Simulation summary

Within vdW-DF3-opt2, Br(Te) (site 3 of 3) in a sheet of HfZr2Se3Te3 (on 1 of 9 sublattice sites) (remark: doubtful: it includes the strain energy of another functional's geometry) is found to have a ΔE_sub of -1.2 eV.